DFT results

- Si3Ge5 (space group Pmm2), -0.75% biaxial strain in the (100) plane: r2SCAN (remark: without LO-TO splitting) highest Γ-point phonon frequency 479 cm-1
- In₂WO₆ (space group P4₂/mnm), +1% equibiaxial strain in (001): PBE (remark: without LO-TO splitting) highest Γ-point phonon frequency 787 cm-1